bixbyite yttria, nearest-neighbor v_{Y}–H_{i} pair, minimum-energy configuration at every charge state by DD-r²SCAN (remark: not checked against measurements) => lowest principal value of the elastic dipole (positive if it expands the crystal) (charge -2, Fermi level at the valence band top) 2.1 eV, middle principal value of the elastic dipole (positive if it expands the crystal) (charge -2, Fermi level at the valence band top) 8.7 eV, highest principal value of the elastic dipole (positive if it expands the crystal) (charge -2, Fermi level at the valence band top) 9.3 eV
gas-phase reaction SiF3(NEt2) → SiF3(NHEt) + C2H4 by transition-state theory on ωB97M-V//PBE0-D3(BJ) (remark: not checked against measurements) => log10 of the high-pressure rate constant in s⁻¹ (200 °C) -21.2, log10 of the high-pressure rate constant in s⁻¹ (300 °C) -15.1, log10 of the high-pressure rate constant in s⁻¹ (400 °C) -10.8
amorphous Al2O3 with 7.2 OH per nm², reaction BuCCH → C6H9* + H* (by C-H scission; BuCCH = 1-hexyne), 1.11 nm² cell by HSE06-D3(BJ)//r²SCAN+rVV10 (remark: r2SCAN+rVV10 missed its lab check on barriers; a lower path may exist; one patch of a glass that a learned potential made; the slab has a lower form) => transition-state energy (relative to the separated reactants) 0.45 eV
Si(001) surface with a 2×1 surface unit cell and H termination, reaction SnCl4(g) + H* → SnCl3* + HCl(g) (exchange with a surface group; the two bonds swap partners) at a surface Ge atom next to Ge, A = 2.36 nm² per surface cell by transition-state theory on ωB97M-V//r²SCAN+rVV10 (remark: not checked against measurements; other bonds change too) => log10 of the rate constant of crossing the barrier in s⁻¹ (from the adsorbed state, 800 °C) 7.0, log10 of the rate constant of crossing the barrier in s⁻¹ (from the adsorbed state, 1000 °C) 8.0
reaction Ni(CH2CHCH2)(Cp)* → Ni(cyclo[CCHCHCHCH])(CH2CHCH2)* + H* on Al/Ni-terminated NiAl(110) precovered with 0.6 Ni(Cp) per nm², in-plane cell area 1.64 nm² by RPBE//rev-vdW-DF2 (remark: DFT didn't follow the whole path; the clean surface's cell may differ in width) => energy of the transition state less that on the clean surface, both relative to the gas 0.05 eV
cubic Si (silicon) (Fd-3m), (100) cleavage with Bi replacing Si atoms at the fracture plane, 1 Bi per 4 primitive in-plane unit cells (planar density 1.69 × 10¹⁴ cm⁻²), electrically neutral cell, fracture plane between layers initially 1.36 Å apart by PBEsol on rescaled r²SCAN geometries (remark: not checked against measurements; may be of another magnetic state) => change in the relaxed work of separation per Bi atom (its segregation energy from the crystal to the new surface, negative if it embrittles) -1.87 eV, relative change in the relaxed work of separation (from the pure crystal's) -18.9 %, relaxed work of separation (both faces together) 2.17 J/m²
an adlayer of CH on Mo(111), 1.2 nm² cell by rev-vdW-DF2 (remark: the surface itself rearranges) => work function (13.3 per nm²) 4.21 eV, mean Bader charge per adsorbate (13.3 per nm²) -0.89 e
dissociative electron attachment to gas-phase ZrH3(SH) producing ZrH3⁻ and SH by B2GP-PLYP-D3(BJ)//ωB97X-D3(BJ) (remark: not checked against measurements; a ground state's spin is unsure) => thermochemical threshold energy at 0 K 3.45 eV
Σ5 (001) twist grain boundary in rock-salt ZrN by PBEsol + Landauer transport (remark: the same calculation in r2SCAN missed its lab check on pure metals' clean boundaries) => specific resistance 1.25 fΩ m², mean electron reflection probability 56.7 %, Landauer conductance per area 0.4547 ×10¹⁵ S/m²
gas-phase ion-pair formation e⁻ + Ru(allyl)2(CO) → Ru(allyl)2⁻ + CO⁺ + e⁻ by ωB97M-V//ωB97X-D3(BJ) (remark: not checked against measurements) => thermochemical threshold energy at 0 K 14.79 eV
the reaction Mo(N(CH3)2)3(NH)* → Mo(HN(CH3)2)(N(CH3)2)2N* on Mo/N-terminated β-Mo2N(001) by rev-vdW-DF2 (remark: this method missed its lab check) => activation barrier from the adsorbed reactant 1.42 eV
step in which adsorbed CH2C(C)C and adsorbed O react to give adsorbed CHC(C)C and adsorbed OH on Ru(10-15) by harmonic transition-state theory on r²SCAN+rVV10//rev-vdW-DF2 (remark: the same calculation in rev-vdW-DF2 missed its lab check on barriers) => log10 of the forward rate constant in s⁻¹ (200 °C, per site at unit coverages) -8.6, log10 of the forward rate constant in s⁻¹ (300 °C, per site at unit coverages) -4.8, log10 of the forward rate constant in s⁻¹ (400 °C, per site at unit coverages) -2.2, log10 of the backward rate constant in s⁻¹ (300 °C, per site at unit coverages) 3.4
WOCl3(ads) → WOCl2(ads) + Cl(ads) on the W(110) surface by rev-vdW-DF2 (remark: further bonds break past the saddle) => W-Cl distance in the transition state (breaking bond) 2.77 Å, magnitude of the transition state's imaginary frequency (rigid slab) 21 cm-1, net Bader charge on the adsorbate in the transition state -1.57 e, zero-point correction to the forward barrier -0.02 eV
α-cristobalite SiO2(101) with 4.9 single silanols per nm², reaction O-BCl2* + H2O → O-BCl(OH)* + HCl (co-reactant's ligand exchange; following O-H* + BCl3 → O-BCl2* + HCl; the grafted B is bonded to one O of the surface), 1.63 nm² cell by transition-state theory on ωB97M-V//r²SCAN+rVV10 (remark: r2SCAN+rVV10 missed its lab check on barriers) => log10 of the rate constant of crossing the barrier in s⁻¹ (from the adsorbed state, 400 °C) 8.8
a shorted capacitor of wurtzite AlN (0001) between Pt(111) electrodes, 8 cation planes thick, fcc Pt strained to fit the film, abrupt single-domain model by RPBE on r²SCAN+rVV10 geometries (remark: the same calculation in HSE06 missed its lab check; an electrode reconstructed) => electron barrier (interface that the polarization points away from) 3.03 eV, electron barrier (interface that the polarization points toward) 3.02 eV, hole barrier (interface that the polarization points away from) 1.30 eV, hole barrier (interface that the polarization points toward) 1.32 eV
rutile titania, Cl_{O} defect by r²SCAN with HSE06 band edges (remark: a further charge may be stable; this method missed its lab check) => highest stable charge 1 e, lowest stable charge 0.00 e
w-Al0.67Sc0.33N:La with La at 16.7% of cation sites, (0001) thin film under +3% biaxial strain, one quasirandom Al24Sc16La8N48 supercell by PBEsol (remark: the same calculation in r2SCAN+rVV10 missed its lab check) => electromechanical coupling kt² 24.3 %
an O dangling bond (backed by two Al) with added H near the interface of amorphous Al2O3 on monolayer MoS2, 0.9 Å into the amorphous Al2O3 from interface 2 by r²SCAN+rVV10 (remark: one site in one model; a lower structure may be missing; not checked against measurements) => passivation reaction energy (negative if exothermic) exchanging atoms with H2 molecules (Fermi level at mid-gap of monolayer MoS2) -1.18 eV
ferroelectric LiTaO3 (R3c), La on Ta's site by r²SCAN with HSE06 band edges => zero phonon line (electron capture at charge +2) 3.78 eV, relaxation energy (electron capture at charge +2) 3.34 eV, mean phonon energy (electron capture at charge +2) 42 meV, lower bound on the Huang Rhys factor (electron capture at charge +2) 80.4, classical barrier to nonradiative capture (electron capture at charge +2) 0.01 eV
[GaCl2(H2O)4]⁺ in aqueous solution, geometry: octahedral, multiplicity: 1 by B3LYP-D4/C-PCM with no outer waters => highest harmonic wavenumber 3785 cm-1
gas-phase dissociative ionization e⁻ + InMe(dmae) → InMe⁺ + dmae + 2 e⁻, dmae: 2-dimethylaminoethoxo by r²SCAN-D4//ωB97X-D3(BJ) (remark: not checked against measurements) => thermochemical threshold energy at 0 K 9.51 eV
zinc-blende GaAs (F-43m), vacancy of Ga, charge -2, spin 1/2, about C3v symmetry, nucleus: Ga with 4 As at 2.44 to 2.49 Å, 5.97 Å from the atom with the most spin, mean of 3 alike by PBEsol on HSE06 geometries (remark: sensitive to the k-mesh; the isotropic part lacks core polarization) => isotropic ⁶⁹Ga hyperfine coupling a 28.1 MHz, axial ⁶⁹Ga hyperfine coupling b (A∥ = a + 2b) 4.57 MHz
Si-doped GaAs (F-43m, 6.9×10²⁰ cm⁻³, 3.12% of Ga sites substituted), periodically repeated neutral dopants, lattice constants fixed at the undoped r2SCAN values, no SOC by r2SCAN (remark: not checked against measurements) => dopant scattering potential for electrons (rms matrix element times cell volume, between states 0.96 Å⁻¹ apart and 0.42 eV from the band edge) 70 eV Å³
process H2O + Ti(OH)3(OTiF(OH)2) → TiF(OH)3 + Ti(OH)4 in the aqueous phase, in pure water, 1 M undissociated molecules, continuum solvation only by ωB97M-V/SMD//B3LYP-D4 (remark: checked against only a few measurements) => Gibbs energy of reaction at 25 °C 6.9 kJ/mol, electronic energy of reaction 40.6 kJ/mol
interstitial O near the interface of orthorhombic HfO2(100) on amorphous SiO2, 1.3 Å into the amorphous SiO2 from interface 1, bonded to 1 O + 1 Si at charge 0, bonded to 1 Hf + 1 Si at charge -2 by HSE06 (remark: one site in one model; this method missed its lab check) => transition level above valence band of orthorhombic HfO2 (0/-2) 2.17 eV, transition level below conduction band of orthorhombic HfO2 (0/-2) 3.86 eV, transition level above valence band of amorphous SiO2 (0/-2) 2.71 eV, transition level below conduction band of amorphous SiO2 (0/-2) 4.76 eV
wurtzite AlN with Zn on 16.7% of the cation sites and Hf on 16.7% of the cation sites, (0001) film at -3% biaxial strain, one quasi-random Al32Zn8Hf8N48 cell, single domain by r²SCAN+rVV10 (remark: not checked against measurements) => piezoelectric constant e33 1.40 C/m², piezoelectric constant e31 -0.77 C/m², piezoelectric constant e15 -0.55 C/m², piezoelectric constant e31,f of a clamped film -1.31 C/m²
zincblende silicon carbide, Bi_{Si} defect, in the q = +1 charge state by PBEsol (partly with r²SCAN force constants) + T-matrix (remark: not checked against measurements; the defect's scattering is probably a little low; a weak resonance can come from the cell's size; from a small supercell, whose images affect the defect strongly) => resonant phonon-scattering frequency 3.4 THz
h-BN-like bulk GaN (layers kept flat) with 2.08% cation-site Zn and 2.08% anion-site O substitution, fully relaxed, single Ga47ZnN47O SQS by r2SCAN (remark: not checked against measurements) => energy relative to the wurtzite phase 482.0 meV per formula unit
gaseous TaEtCl, name: chloro(ethyl)tantalum by binary-encounter-Bethe (BEB) theory on Hartree-Fock orbitals with an ωB97M-V threshold (remark: not checked against measurements; Hartree-Fock's electronic state may differ from DFT's; a ground state's spin is unsure) => peak total electron-impact ionization cross section 13.9 Å², electron energy at the peak of the ionization cross section 67 eV
free-standing (100) slab of monoclinic (P21/c) HfO2 with 6 cation layers, after replacement of 1 O with 1 NH per 27 Å² on each of the two surfaces by r²SCAN+rVV10 (remark: not checked against measurements; sensitive to the arrangement of H; the k-mesh can miss a band edge) => ionisation energy (mean of both faces) 6.17 eV, electron affinity (mean of both faces) 1.92 eV, computed band gap (counting any surface states) 4.2 eV
an O vacancy in amorphous In-Ga-Zn oxide (In:Ga:Zn = 1:4:1), 174-atom sample no. 5 by DD-PBE0 + transition-state theory with r²SCAN prefactors (remark: a learned potential made the glass; not checked against measurements; the highest saddle's energy is only estimated) => log10 of the defect's diffusivity in cm²/s (at 100 °C, Fermi level at the conduction band minimum, with trapping at charge 0) -40.3, log10 of the defect's diffusivity in cm²/s (at 200 °C, Fermi level at the conduction band minimum, with trapping at charge 0) -31.8, log10 of the defect's diffusivity in cm²/s (at 300 °C, Fermi level at the conduction band minimum, with trapping at charge 0) -26.3, log10 of the defect's diffusivity in cm²/s (at 400 °C, Fermi level at the conduction band minimum, with trapping at charge 0) -22.4
gaseous Ti(OEt)3⁺, singlet, cation of: triethoxotitanium by ωB97X-D3(BJ) => zero-point energy 5.803 eV